{"formula": "rhombohedral IrCo3Hf2", "sg": "R-3m", "xc": "r²SCAN", "plasma frequency [eV]": 2.73, "rms Fermi velocity [×10⁵ m/s]": 2.71, "resistivity times mean free path [×10⁻¹⁶ Ω m²]": 20.6, "lowest plasma frequency [eV]": 2.42, "highest plasma frequency [eV]": 2.87, "resistivity times mean free path along best axis [×10⁻¹⁶ Ω m²]": 19.6}
{"formula": "monoclinic HgAgPS3", "sg": "Cc", "xc": "r2SCAN shifted to the HSE06 gap", "calculated onset above band gap [eV]": 0.42, "onset of direct absorption at 10 per μm [eV]": 2.69, "direct absorption at 589 nm [per μm]": 0.00, "efficiency of an ideal solar cell 0.5 μm thick by direct absorption [%]": 12.2}
{"formula": "orthorhombic Pd3La2Si5", "sg": "Ibam", "xc": "r²SCAN", "permittivity at 633 nm (ε1)": 2.2, "permittivity at 633 nm (ε2)": 18}
{"formula": "monoclinic MnBaP2O7", "sg": "P21/c", "xc": "r2SCAN+U", "field gradient Vzz (Ba) [×10²¹ V/m²]": 7.73, "field gradient's asymmetry (Ba)": 0.94, "quadrupole coupling size (Ba) [MHz]": 44.1, "highest NQR line (Ba) [MHz]": 25.1, "field gradient Vzz (Mn) [×10²¹ V/m²]": 6.78, "field gradient's asymmetry (Mn)": 0.18}